[r2SCAN+rVV10] rocksalt MgO with 4 Mg replaced by Cd in a supercell of 16 formula units, one SQS realization, zero-stress geometry, s.g. P1 (remark: not checked against measurements): average length of the bonds to cadmium = 2.267 Å, shortest Cd–X bond (X = any bonded atom) = 2.169 Å, effective co-ordination number of cadmium = 5.9, max. Cd displacement from ideal site = 0.02 Å, average length of the bonds to magnesium = 2.133 Å, shortest Mg–X bond (X = any bonded atom) = 2.032 Å